First-principles data

compound; space group; functional; remark; net magnetization [μB/atom]
BaCuSi2O6 (Han purple); #139; r²SCAN; -; 0.00
MnPRu; #62; r²SCAN; -; 0.00
RbAgSn; I4/mmm; r²SCAN; -; 0.00
TmRhGe; Pnma; r²SCAN; 4f moments left out; 0.00